At the r2SCAN+rVV10 level, a neutral Se atom on Ge's site in clean Ge(001)-(2×1) under −3.0% biaxial strain (1.20 nm² surface cell) (remark: includes a rearrangement of the surface) shows an average Se–host bond length, fourth atomic layer, beneath a dimer row of 2.59 Å.